First-principles data

r2SCAN+rVV10 predicts that Cu2Ni3S4 (P-3m1) has a volume of 14.0 Å³ per atom.

r2SCAN+U gives Mo2VScNiLi3O8 (C222) a largest atomic moment of 2.14 μB, a magnetisation of 0.00 T and a lead of parallel spins over the best other order of -156.5 meV per magnetic atom.

r2SCAN gives Zr2GeO6 (I41/a) a volume of 10.8 Å³ per atom.

optB86b-vdW gives GeSe (Pm) a net moment of 0.00 μB per atom.

r2SCAN predicts that NiSc2 (I4/mmm) has an energy of formation of -0.28 eV per atom.

PBEsol+DMFT at 600 K with a fixed double counting gives cobalt distannide (CoSn2) (I4/mcm) (double counting: fixed, bands: pbesol, kelvin: 600) a magnetic ions' share of the states at the poorer edge of the gap by DMFT, taken as 0 if there is no gap or a wide band sets it of 0.00 %.

r2SCAN+U predicts that V2TiO4 (P-3m1) has a magnetisation with spins free to turn of 0.00 T and a net moment per magnetic atom with spins free to turn of 0.00 μB.

r2SCAN predicts that RuMnTiGe (I-4m2) has a volume of 14.0 Å³ per atom.

r2SCAN+rVV10 predicts that Nd3Li3Sb4 (I-43d) (remark: 4f moments left out) has a net moment of 0.00 μB per atom.

r2SCAN predicts that WRu2O6 (P2_1/c) has an energy of formation of -1.60 eV per atom.

r2SCAN predicts that Cu2Ba2Se3 (P42_12) has an energy of formation of -1.39 eV per atom.

In experiments on Fe3O4 (magnetite (spinel), Fd-3m), the bulk modulus is 183 GPa (298 K, isothermal, K' fixed at 4.0, X-ray diffraction). r2SCAN+U predicts that Fe3O4 (C2/m) has a bulk modulus of 171 GPa.